tetragonal Pt2TaMg in P4/mmm by HSE06 (remark: doubtful: it includes the strain energy of another functional's geometry) -> formation energy from the elements -0.9 eV/atom
orthorhombic Pb8Se3Te5 in Pmm2, neutral Se vacancy defect (VSe) (site 3 of 3), supercell of 32 atoms by HSEsol (remark: doubtful) -> calculated E_gap (HOMO-LUMO) 0.455 eV
tetragonal ZnBa2 in I4/mmm, (1 1 0) surface plane, 11.5 Å thin film by r2SCAN+SOC -> density of electronic states g(E) within roughly 0.2 eV on either side of the Fermi level 0.995 states/eV per atom
tetragonal BiAu7Ba2 in P-4m2, Pb-on-Bi substitution (PbBi), site fraction 1/4 by GGA-PBEsol -> substitution energy 0.2 eV
trigonal MoV2TiN4 in P3m1, neutral Mo vacancy defect (Va(Mo)), supercell of 32 atoms by r²SCAN -> mean outward displacement of first-shell atoms from the defect site 0.079 angstrom, maximum host-atom displacement 0.235 angstrom
4H hexagonal elemental silver, Li at a substitutional site (LiAg) (site 2 of 2), site fraction 1/36 by HSE06 -> substitution energy -0.5 eV
monoclinic In2ScYN4 in C2/m, neutral Sc-on-In antisite defect (ScIn) (site 2 of 2), supercell of 32 atoms by TASK -> calculated maximum gap around the Fermi energy 2.038 eV, calculated E_gap (HOMO-LUMO) 2.038 eV
monoclinic ZrSnGe2O7 in C2, neutral Ge vacancy defect (VGe), supercell of 33 atoms by r²SCAN -> calculated maximum gap around the Fermi energy 2.409 eV, calculated E_gap (HOMO-LUMO) 2.409 eV
tetragonal Co2YBGe in I4mm, (1 0 0) surface plane, 7.4 Å thin film by r2SCAN+rVV10 -> work function φ 3.8 eV
orthorhombic Bi2O2S (bismuth oxysulfide) in Pnnm, (1 0 0) surface plane, 7.6 Å thin film by LDA -> IP 5.3 eV
orthorhombic CoSeBr in Pmmn, neutral Co vacancy defect (VCo), supercell of 24 atoms by rVV10 -> density of electronic states g(E) within roughly 0.4 eV on either side of the Fermi level 0.777 states/eV per atom, spin polarization near the Fermi level -5.60 %, total magnetic moment per cell 1.008 μB, largest on-site spin moment 0.285 μB
monoclinic MnRhSe4 in P2/m, two-dimensional crystal, 2L by HSE06 -> largest on-site spin moment 3.661 μB